DFT results

clean Si-Co-Si trilayer-terminated CoSi<sub>2</sub>(111), surface Co atom (bonded to 7 Si, and to C of the adsorbate; 0.3 Å below the adsorbate-free surface's top heavy atom) beside reacted COS (split into CO (on Co) and S (on Co and Si)), θ = 0.91 nm⁻² | r2SCAN ΔSCF on r2SCAN+rVV10 geometries (remark: its lab check passed, but had no case like this; other products may be lower) | ΔBE(Co 2p3/2) vs. the substrate peak: 0.57 eV | initial-state contribution to the Co 2p3/2 core-level shift relative to the substrate peak: 0.67 eV | relaxation contribution to the Co 2p3/2 chemical shift with respect to the substrate peak: -0.10 eV
uncovered (0001) face of cobalt, surface Co atom (bonded to H and 9 Co; level with the adsorbate-free surface's top heavy atom; one of 2 alike) beside reacted RuCp2 (split into C10H9Ru (on Co) and H (on Co)), θ = 1.19 nm⁻² | r2SCAN ΔSCF on r2SCAN+rVV10 geometries (remark: its lab check passed, but had no case like this; other products may be lower; about the mean of a spin-split line) | ΔBE(Co 2p3/2) vs. the substrate peak: -0.05 eV | initial-state contribution to the Co 2p3/2 core-level shift relative to the substrate peak: -0.09 eV | relaxation contribution to the Co 2p3/2 chemical shift with respect to the substrate peak: 0.04 eV